{"formula": "HfNb₉C₂P₇SBr", "sg": "R3m, no. 160", "xc": "r²SCAN+D4", "heat of formation [eV per atom]": -1.11}
{"formula": "(110)-oriented Ge₃Sb₄O₁₂ surface", "sg": "I4̄3d, no. 220", "xc": "r2SCAN", "surface energy γ [J m-2]": 0.68}